Computed values

formula; system; functional; remark; intrinsic coercive field from max. dE/dP along the path, forward switching [MV/cm]; Ec,int from the path's maximum slope, backward direction [MV/cm]
wurtzite AlN co-doped with Sr (8.33% of cation sites) and Zr (8.33% of cation sites); zero stress, single Al40Sr4Zr4N48 SQS, homogeneous polarization switching via the nonpolar h-BN-like phase; r2SCAN; "the same calculation in r2SCAN+rVV10 missed its lab check; real films switch at far lower fields"; 34.6; 28.3
Hf0.5Zr0.5O2 (Pca2₁) doped with Ti at 12.5% of the cation sublattice; uniform cation-plane-crossing switching path through Pbcm (oxygen crosses), (111) film, ε_biax = 0%, one quasirandom Hf14Zr14Ti4O64 cell; r2SCAN+rVV10; "this method missed its lab check; real films switch at far lower fields"; 13.4; 13.9